Computed values

With HSE06-D3//r²SCAN+rVV10, we obtain for AlMe3 adsorbed on bare zinc-blende ZnS(110) (coverage 0.82 per nm², intact) (remark: the same calculation in r2SCAN+rVV10 missed its lab check) an adsorption energy relative to half a TMA dimer in the gas phase of -0.78 eV. With scalar-relativistic CCSD(T), we obtain for a pair of neutral Ge and Ba atoms in vacuum (lowest-energy electronic solution found, head-on encounter, energy as ECM) (remark: not checked against measurements) a distance of closest approach at 1 eV of 2.192 Å, a distance of closest approach at 3 eV of 2.023 Å, a distance of closest approach at 10 eV of 1.768 Å, a distance of closest approach at 30 eV of 1.497 Å, a distance of closest approach at 100 eV of 1.183 Å and a distance of closest approach at 300 eV of 0.914 Å. Calculations on the reaction Zr(acac)2* + 2 F* → ZrF2(acac)2(g) at the added Zr atom (originally bonded to 6 F) on β-ZrF4(100) with one added ZrF4 unit (1.54 nm² slab cell) with r²SCAN+rVV10 (remark: not checked against measurements) yield a ΔE_des of the etch product of 2.97 eV. With HSE06, we obtain for F on O's site in hexagonal La2O3 in P-3m1 (charge 0, spin 1/2, on the O site with 6 La at a mean 2.73 Å, about C3v symmetry, nucleus: O with 4 La at 2.33 to 2.46 Å, 2.46 Å from the atom with the most spin, mean of 3 alike) (remark: this charge is never the stable one; the defect's images may have set the spin's place) an isotropic ¹⁷O HFCC of -2.42 MHz, a ¹⁷O dipolar hyperfine coupling T (A∥ = a_iso + 2T) of -3.55 MHz, a ∫(ρ↑ − ρ↓) dV over the atom's Voronoi cell of 0.065 electrons and an atomic p spin population ρp (PAW sphere) of 0.014 electrons. With HISS, we obtain for the oxygen vacancy with added hydrogen and fluorine near the interface between amorphous SiO2 and amorphous InGaZnO4 (model 2) (1.2 Å into the a-InGaZnO4 from interface 1) (remark: one site in one model; shallow levels aren't counted) a thermodynamically stable charge state for all Fermi levels in the gap of amorphous InGaZnO4 of 2 e. Calculations on an unsupported 2-cation-layer slab model of the rutile (P42/mnm) TiO2 (100) surface (clean slab) with r²SCAN+rVV10 (remark: not checked against measurements; the film left that phase as it relaxed, and what it became depends on the search) yield a mean cation q_Bader (cation layer 1 from the surface, two-face average) of 2.26 e. Calculations on gaseous InMe2(OCH2CF3)⁺ (doublet, cation of: dimethyl(2,2,2-trifluoroethoxo)indium) with ωB97X-D3(BJ) yield a Hirshfeld partial charge on indium of 0.74 e, a net Hirshfeld charge of each methyl (CH3) ligand of -0.03 e, a Hirshfeld charge on the 2,2,2-trifluoroethoxo ligand of 0.33 e, a Hirshfeld spin population on the In atom of 0.01, a Hirshfeld spin population on each methyl ligand of 0.01 and a Hirshfeld spin population on the 2,2,2-trifluoroethoxo ligand of 0.98. Calculations on gaseous InBr3(NHMe2) (name: tribromo(dimethylamine)indium) with ωB97X-D3(BJ) yield a zero-point energy of 2.691 eV. Calculations on interstitial H next to interstitial H in alpha-Al2O3 in R-3c (in its lowest form at each charge) with HSE06 (remark: not checked against measurements) yield a ΔEf (q = 0) at a hydrostatic volume change ΔV/V0 = -1.5% of 114 meV, a ΔEf (q = 0) at a hydrostatic volume change ΔV/V0 = +1.5% of -111 meV, a formation enthalpy change of the defect in charge state 0 with -2% equibiaxial strain in the (001) plane of 302 meV, a formation enthalpy change of the defect in charge state 0 with +2% equibiaxial strain in the (001) plane of -285 meV, a change in defect formation energy at -1% strain under uniaxial stress along [100] for charge state 0, most favorable orientation of 47 meV and a change in defect formation energy at +1% strain under uniaxial stress along [100] for charge state 0, most favorable orientation of -56 meV. Calculations on H2 adsorbed on amorphous SiO2 with 4.1 OH per nm², carrying the product of O-H* + RuCp2 → O-Ru(C5H5)* + CpH (1.45 nm² cell, gas at 10 Pa) with transition-state theory on HSE06-D3(BJ)//r²SCAN+rVV10 (remark: not checked against measurements; one patch of a glass that a learned potential made; the precursor's own reaction is doubtful; the slab has a lower form) yield a common logarithm of the fraction of sites occupied by the intact molecule at equilibrium at 250 °C, disregarding reactions of -7.3. Calculations on the gas-phase reaction PH2(NCO) → PH + HNCO with transition-state theory on PBE0-D3(BJ) (remark: not checked against measurements; the products need a change of spin) yield a decadic logarithm of k∞ in s⁻¹ at a temperature of 200 °C of -15.2, a decadic logarithm of k∞ in s⁻¹ at a temperature of 300 °C of -10.1 and a decadic logarithm of k∞ in s⁻¹ at a temperature of 400 °C of -6.6. With ωB97M-V//ωB97X-D3(BJ), we obtain for the gas-phase reaction SF5Br⁻ → SF5 + Br⁻ (remark: not checked against measurements) an energy change on dissociation at 0 K of 1.55 eV.